First-principles data

compound & system & functional & remark & result \\
\hline
the reaction W(C2H5)Cl5* + H* → WCl5* + C2H6* on W(110) & - & RPBE//rev-vdW-DF2 & this method puts whole depositions too far uphill & reaction energy E_rxn, non-interacting separate adsorbates -2.49 eV \\
amorphous ternary oxide containing indium and gallium in a mole ratio of 1 to 5 & O atom (bonded to 1 In and 2 Ga; 3.82 Å from the defect) at interstitial H (charge -1; as H on metal; nearest metals Ga at 1.6 Å, In at 2.0 Å, In at 3.3 Å, Ga at 3.4 Å and Ga at 3.5 Å) & LAK on r2SCAN geometries & such values missed their lab check; a learned potential made the glass; usually not the lowest form at this charge & ¹⁷O quadrupolar coupling constant C_Q 4.37 MHz \\